Simulation summary

[DFT (LDA)] Zn12In [C2/m]: DOS within ~0.4 eV of E_F = 0.317 states/eV per atom
[SG4] Hf3ZrCN3 [Pm-3m], neutral missing C atom (v_C), supercell size: 32 atoms: DOS within ~0.4 eV of E_F = 0.319 states/eV per atom